formula; space group; case; method; substitution energy [eV]
TaCoNiSi3; R3m; gold dopant on a cobalt site (Au_Co), site fraction 1/4; PET-OMat-S (machine-learned potential); 2.48